DFT results

[r2SCAN+rVV10] Bi2ZnSe4 (bismuth zinc selenide) (space group C2/m): electrons per atom (filled shells, Bi 6s) = 2.0, band centre from the valence band top (filled shells, Bi 6s) = -10.28 eV, electrons per atom (filled shells, Bi 6p) = 2.3, electrons per atom (filled shells, Zn 3d) = 10, band centre from the valence band top (filled shells, Zn 3d) = -6.66 eV, electrons per atom (filled shells, Se 4p) = 4.7
[DFT-r2SCAN] intermetallic TaRuRhPt (space group Pmmm): electrons per atom (filled shells, Ta 5d) = 3.8, band centre from the Fermi level (filled shells, Ta 5d) = -3.43 eV, electrons per atom (filled shells, Ru 4d) = 7.3, band centre from the Fermi level (filled shells, Ru 4d) = -2.63 eV, electrons per atom (filled shells, Rh 4d) = 8.2, band centre from the Fermi level (filled shells, Rh 4d) = -3.15 eV
[DFT-r2SCAN] Y2FeCuC (yttrium iron copper carbide) (space group P4/mmm): electrons per atom (filled shells, Y 4d) = 2.1, band centre from the Fermi level (filled shells, Y 4d) = -2.14 eV, electrons per atom (filled shells, Fe 3d) = 6.7, band centre from the Fermi level (filled shells, Fe 3d) = -2.31 eV, electrons per atom (filled shells, Cu 3d) = 9.7, band centre from the Fermi level (filled shells, Cu 3d) = -2.87 eV
[DFT-r2SCAN] CrMnCo4 (space group C2/m): electrons per atom (filled shells, Cr 3d) = 5.0, band centre from the Fermi level (filled shells, Cr 3d) = -2.76 eV, electrons per atom (filled shells, Mn 3d) = 5.8, band centre from the Fermi level (filled shells, Mn 3d) = -2.68 eV, electrons per atom (filled shells, Co 3d) = 7.8, band centre from the Fermi level (filled shells, Co 3d) = -2.72 eV
[DFT-r2SCAN] Na3Si3N5 (space group P-1): electrons per atom (filled shells, Si 3p) = 1.2, band centre from the valence band top (filled shells, Si 3p) = -4.71 eV, electrons per atom (filled shells, N 2p) = 4.6, band centre from the valence band top (filled shells, N 2p) = -3.04 eV
[DFT-r2SCAN] intermetallic Cr4GaAl (space group P4/mmm): electrons per atom (filled shells, Al 3p) = 2.4, band centre from the Fermi level (filled shells, Al 3p) = -3.79 eV
[DFT-r2SCAN] SrPd2Zn9 (space group I41/amd): electrons per atom (filled shells, Pd 4d) = 9.6, band centre from the Fermi level (filled shells, Pd 4d) = -3.41 eV, electrons per atom (filled shells, Zn 3d) = 10, band centre from the Fermi level (filled shells, Zn 3d) = -7.50 eV
[DFT-r2SCAN] K3IF8 (space group I4/mmm): electrons per atom (filled shells, K 3p) = 6.0, band centre from the valence band top (filled shells, K 3p) = -10.03 eV, electrons per atom (filled shells, I 5p) = 1.8, band centre from the valence band top (filled shells, I 5p) = -5.71 eV, electrons per atom (filled shells, F 2p) = 5.6, band centre from the valence band top (filled shells, F 2p) = -2.14 eV
[r2SCAN+rVV10] C12H11N3O2 (space group P-1): electrons per atom (filled shells, C 2p) = 2.8, band centre from the valence band top (filled shells, C 2p) = -5.03 eV, electrons per atom (filled shells, H 1s) = 0.7, band centre from the valence band top (filled shells, H 1s) = -5.92 eV, electrons per atom (filled shells, O 2p) = 4.4, band centre from the valence band top (filled shells, O 2p) = -4.34 eV
[r2SCAN+U] AmV(PO4)2 (space group C2/m): electrons per atom (filled shells, P 3p) = 1.0, band centre from the valence band top (filled shells, P 3p) = -6.73 eV, electrons per atom (filled shells, O 2p) = 5.0, band centre from the valence band top (filled shells, O 2p) = -4.47 eV
[DFT-r2SCAN] intermetallic YNb2Ru2 (space group I4/mmm): electrons per atom (filled shells, Y 4d) = 1.8, band centre from the Fermi level (filled shells, Y 4d) = -2.01 eV, electrons per atom (filled shells, Nb 4d) = 4.1, band centre from the Fermi level (filled shells, Nb 4d) = -2.33 eV, electrons per atom (filled shells, Ru 4d) = 7.3, band centre from the Fermi level (filled shells, Ru 4d) = -2.69 eV
[DFT-r2SCAN] intermetallic TiNb6Mo3 (space group P2_1/m): electrons per atom (filled shells, Ti 3d) = 2.8, band centre from the Fermi level (filled shells, Ti 3d) = -1.23 eV, electrons per atom (filled shells, Nb 4d) = 4.2, band centre from the Fermi level (filled shells, Nb 4d) = -1.88 eV, electrons per atom (filled shells, Mo 4d) = 5.3, band centre from the Fermi level (filled shells, Mo 4d) = -1.97 eV
[r2SCAN+U] PbCuVO4(OH) (space group Pnma): electrons per atom (filled shells, V 3d) = 2.9, band centre from the valence band top (filled shells, V 3d) = -3.32 eV, electrons per atom (filled shells, O 2p) = 4.9, band centre from the valence band top (filled shells, O 2p) = -2.72 eV, electrons per atom (filled shells, H 1s) = 0.3, band centre from the valence band top (filled shells, H 1s) = -6.36 eV
[DFT-r2SCAN] intermetallic BaAgGaSn2 (space group I-4m2): electrons per atom (filled shells, Ga 4p) = 2.2, band centre from the Fermi level (filled shells, Ga 4p) = -3.65 eV, electrons per atom (filled shells, Sn 5s) = 1.4, band centre from the Fermi level (filled shells, Sn 5s) = -7.70 eV, electrons per atom (filled shells, Sn 5p) = 3.1, band centre from the Fermi level (filled shells, Sn 5p) = -2.80 eV
[r2SCAN+rVV10] C22H22CoN4O6 (space group P-1): electrons per atom (filled shells, N 2p) = 3.3, band centre from the valence band top (filled shells, N 2p) = -4.83 eV, electrons per atom (filled shells, H 1s) = 0.6, band centre from the valence band top (filled shells, H 1s) = -6.66 eV, electrons per atom (filled shells, Co 3d) = 7.2, band centre from the valence band top (filled shells, Co 3d) = -1.81 eV
[DFT-r2SCAN] K2LiBO3 (space group C2): electrons per atom (filled shells, K 3p) = 5.9, band centre from the valence band top (filled shells, K 3p) = -12.54 eV, electrons per atom (filled shells, B 2p) = 1.1, band centre from the valence band top (filled shells, B 2p) = -3.77 eV, electrons per atom (filled shells, O 2p) = 5.1, band centre from the valence band top (filled shells, O 2p) = -2.15 eV
[r2SCAN+U] MnIn2PaO6 (manganese indium protactinium oxide) (space group R3): electrons per atom (filled shells, Mn 3d) = 5.1, band centre from the Fermi level (filled shells, Mn 3d) = -4.57 eV, electrons per atom (filled shells, In 5s) = 0.6, band centre from the Fermi level (filled shells, In 5s) = -8.10 eV, electrons per atom (filled shells, In 5p) = 0.7, band centre from the Fermi level (filled shells, In 5p) = -6.38 eV
[r2SCAN+rVV10] Cd4TeSeS2 (space group I-42m): electrons per atom (filled shells, Se 4p) = 5.2, band centre from the valence band top (filled shells, Se 4p) = -2.07 eV, electrons per atom (filled shells, S 3p) = 5.2, band centre from the valence band top (filled shells, S 3p) = -2.38 eV
[DFT-r2SCAN] Ti5B2Te (space group I4/mcm): electrons per atom (filled shells, Te 5p) = 4.3, band centre from the Fermi level (filled shells, Te 5p) = -5.17 eV
[DFT-r2SCAN] Ag3Zn3Ga2 (space group C2/m): electrons per atom (filled shells, Ag 4d) = 9.8, band centre from the Fermi level (filled shells, Ag 4d) = -5.46 eV, electrons per atom (filled shells, Zn 3d) = 10, band centre from the Fermi level (filled shells, Zn 3d) = -7.85 eV, electrons per atom (filled shells, Ga 4s) = 1.3, band centre from the Fermi level (filled shells, Ga 4s) = -6.08 eV
[DFT-r2SCAN] intermetallic ScZr2Fe (space group Pnma): electrons per atom (filled shells, Sc 3d) = 1.8, band centre from the Fermi level (filled shells, Sc 3d) = -1.46 eV, electrons per atom (filled shells, Zr 4d) = 3.2, band centre from the Fermi level (filled shells, Zr 4d) = -1.67 eV, electrons per atom (filled shells, Fe 3d) = 6.9, band centre from the Fermi level (filled shells, Fe 3d) = -1.93 eV
[DFT-r2SCAN] NaPaGeO5 (space group C2/c): electrons per atom (filled shells, Pa 6d) = 1.6, band centre from the valence band top (filled shells, Pa 6d) = -2.87 eV, electrons per atom (filled shells, Pa 5f) = 1.5, band centre from the valence band top (filled shells, Pa 5f) = -1.64 eV, electrons per atom (filled shells, Ge 4s) = 0.6, band centre from the valence band top (filled shells, Ge 4s) = -6.83 eV
[DFT-r2SCAN] LaZn11Ga (space group C2/m): electrons per atom (filled shells, Ga 4s) = 1.5, band centre from the Fermi level (filled shells, Ga 4s) = -7.21 eV, electrons per atom (filled shells, Ga 4p) = 3.4, band centre from the Fermi level (filled shells, Ga 4p) = -3.97 eV
[r2SCAN+rVV10] CuNi2Te3 (copper nickel telluride) (space group P2_1/m): electrons per atom (filled shells, Te 5p) = 4.3, band centre from the Fermi level (filled shells, Te 5p) = -3.57 eV
[DFT-r2SCAN] intermetallic Y2RhIr3Ga4 (space group P-4m2): electrons per atom (filled shells, Ga 4s) = 1.1, band centre from the Fermi level (filled shells, Ga 4s) = -7.23 eV, electrons per atom (filled shells, Ga 4p) = 2.2, band centre from the Fermi level (filled shells, Ga 4p) = -3.55 eV
[DFT-r2SCAN] intermetallic EuSn (space group Cmcm): electrons per atom (filled shells, Sn 5p) = 2.8, band centre from the Fermi level (filled shells, Sn 5p) = -2.04 eV
[DFT-r2SCAN] RbHB2P2O9 (space group P2_1/c): electrons per atom (filled shells, Rb 4p) = 6.0, band centre from the valence band top (filled shells, Rb 4p) = -8.19 eV, electrons per atom (filled shells, H 1s) = 0.4, band centre from the valence band top (filled shells, H 1s) = -7.71 eV, electrons per atom (filled shells, B 2p) = 1.1, band centre from the valence band top (filled shells, B 2p) = -6.25 eV
[r2SCAN+U] Sr7CaMnTi7O24 (space group R3m): electrons per atom (filled shells, Mn 3d) = 4.8, band centre from the valence band top (filled shells, Mn 3d) = -4.16 eV, electrons per atom (filled shells, Ti 3d) = 1.9, band centre from the valence band top (filled shells, Ti 3d) = -3.44 eV, electrons per atom (filled shells, O 2p) = 5.1, band centre from the valence band top (filled shells, O 2p) = -2.35 eV
[DFT-r2SCAN] CsIr2As2 (cesium iridium arsenide) (space group I4/mmm): electrons per atom (filled shells, As 4p) = 3.6, band centre from the Fermi level (filled shells, As 4p) = -4.70 eV
[DFT-r2SCAN] intermetallic Co2Ni5Pd4 (space group C2/m): electrons per atom (filled shells, Co 3d) = 7.6, band centre from the Fermi level (filled shells, Co 3d) = -2.98 eV, electrons per atom (filled shells, Ni 3d) = 8.8, band centre from the Fermi level (filled shells, Ni 3d) = -2.11 eV, electrons per atom (filled shells, Pd 4d) = 9.3, band centre from the Fermi level (filled shells, Pd 4d) = -3.38 eV
[r2SCAN+rVV10] C38H30Ge2O2Pt (space group P-1): electrons per atom (filled shells, H 1s) = 0.7, band centre from the valence band top (filled shells, H 1s) = -5.88 eV, electrons per atom (filled shells, C 2p) = 2.9, band centre from the valence band top (filled shells, C 2p) = -4.68 eV, electrons per atom (filled shells, O 2p) = 4.3, band centre from the valence band top (filled shells, O 2p) = -7.23 eV
[DFT-r2SCAN] Tl3Pu2TiS6 (thallium plutonium titanium sulfide) (space group C2/m): electrons per atom (filled shells, Ti 3d) = 2.6, band centre from the valence band top (filled shells, Ti 3d) = -2.52 eV, electrons per atom (filled shells, S 3p) = 4.6, band centre from the valence band top (filled shells, S 3p) = -3.37 eV